First-principles data

NaLaHf2O6 (I-42m) was studied in MACE-MPA-0 (machine-learned potential), where its minimum optical phonon frequency ω_min at the Γ point (imaginary modes negative) equals -125.3 cm⁻¹.
A sheet of Sb4SeTe5 (+0.5% biaxial strain in its plane) was studied in DFT (PBE), where its minimum optical phonon frequency ω_min at the Γ point (imaginary modes negative) equals 35.56 cm⁻¹.
α-GeTe was studied in optB88-vdW, where its minimum optical phonon frequency ω_min at the Γ point (imaginary modes negative) equals 118.9 cm⁻¹.
monoclinic NiP2 (C2/c) (+1.6% biaxial strain in the (100) plane, other dimensions held) was studied in DFT (LDA), where its minimum optical phonon frequency ω_min at the Γ point (imaginary modes negative) equals 98.79 cm⁻¹.
Within PET-MAD-S 1.6 (machine-learned potential), tetragonal ordered Sn0.1Si0.9 (I-4m2, #119) (+1% uniaxial strain along [001]) is found to have a minimum optical phonon frequency ω_min at the Γ point (imaginary modes negative) of 79.24 cm⁻¹.
tetragonal LiOH (P4/nmm, #129) was studied in PBE+D3(BJ), where its minimum optical phonon frequency ω_min at the Γ point (imaginary modes negative) equals 288.5 cm⁻¹, its direction-averaged optical dielectric constant equals 2.372, its directionally averaged long-wavelength refractive index equals 1.540 and its birefringence n_∥ − n_⊥ relative to the optic axis equals -0.040. When it is measured, the refractive index is 1.46 (tetragonal, at 589 nm, single value for anisotropic crystal).
rutile SnO2 (P42/mnm, #136) (+3% uniaxial strain along [001]) was studied in DFT (LDA), where its minimum optical phonon frequency ω_min at the Γ point (imaginary modes negative) equals 66.43 cm⁻¹.
Within rev-vdW-DF2, cubic K2CuAsCl6 (Fm-3m, #225) is found to have a minimum optical phonon frequency ω_min at the Γ point (imaginary modes negative) of -48.98 cm⁻¹.
PbCdSe2 (P3m1) was studied in PET-OMat-S (machine-learned potential), where its minimum optical phonon frequency ω_min at the Γ point (imaginary modes negative) equals 20.87 cm⁻¹.
ZnIn2S4 (I-4) was studied in DFT (PBEsol), where its minimum optical phonon frequency ω_min at the Γ point (imaginary modes negative) equals 81.32 cm⁻¹.
tetragonal CdMnSb2 (P4/nmm, #129) was studied in PET-OMat-S (machine-learned potential), where its minimum optical phonon frequency ω_min at the Γ point (imaginary modes negative) equals -28.14 cm⁻¹.
rhombohedral NbMoAl10 (R-3, #148) was studied in PET-OMat-S (machine-learned potential), where its minimum optical phonon frequency ω_min at the Γ point (imaginary modes negative) equals 147.7 cm⁻¹.
Within DFT (r2SCAN), wurtzite AlP (P63mc) (-3.6% biaxial strain in the (11-20) plane, other dimensions held) is found to have a minimum optical phonon frequency ω_min at the Γ point (imaginary modes negative) of 96.82 cm⁻¹.
Within PBE+D3(BJ), 4H-CdI2 (P63mc, #186) is found to have a minimum optical phonon frequency ω_min at the Γ point (imaginary modes negative) of 16.35 cm⁻¹, a direction-averaged optical dielectric constant of 5.463, a directionally averaged long-wavelength refractive index of 2.337 and a birefringence n_∥ − n_⊥ relative to the optic axis of -0.167. Measurements on CdI2 (phase not stated) find an electronic permittivity of 4.6 (in the basal plane, infrared reflectivity), a refractive index of 2.7 (at 600 nm) and a size of the birefringence of 0.2 (single crystal, at 650 nm, approximate, uniaxial negative).
trigonal HgAs2O6 (P-31m, #162) (+2.25% biaxial strain in the (0001) plane) was studied in r²SCAN+rVV10, where its minimum optical phonon frequency ω_min at the Γ point (imaginary modes negative) equals 103.6 cm⁻¹.
hexagonal ordered W0.5Mo0.5SSe (P-6m2, #187) (+1% biaxial strain in the (0001) plane) was studied in GFN1-xTB (tight binding) (remark: doubtful: it relaxed to a cell whose proportions differ from the given one's by over 8%), where its minimum optical phonon frequency ω_min at the Γ point (imaginary modes negative) equals 22.95 cm⁻¹.